DFT results

trigonal ordered Hf<sub>0.5</sub>Ti<sub>0.5</sub>TaNbC<sub>3</sub> (P3m1, no. 156), under uniaxial strain of -1.2% in the [0001] direction by LDA → volume 10.7 Å³/atom
ordered MoS<sub>1.5</sub>Se<sub>0.5</sub>, two-dimensional crystal, biaxially strained in plane by +1% by PBE → mean distance to the nearest neighbour 2.438 Å, height between the outermost atoms 3.262 Å, shortest distance from S to its first shell of neighbours 2.412 Å, longest distance from S to its first shell of neighbours 2.428 Å
rhombohedral ordered Hf<sub>0.5</sub>Zr<sub>0.5</sub>O<sub>2</sub> (R-3m, no. 166) by PBEsol → hole mass (harmonic mean over directions) 0.708 m_e
Co2Pt3Al5 (Cmmm) by PBE → density of states within about 0.2 eV of the Fermi level 0.421 states/eV per atom, spin polarisation near the Fermi level -8.05 %, largest spin moment on one atom 0.806 μB